With r²SCAN, we obtain for ZrNbW14 in No. 65 an average Bader charge of Zr of 1.25 e, an average Bader charge of Nb of 0.76 e and an average Bader charge of W of -0.14 e.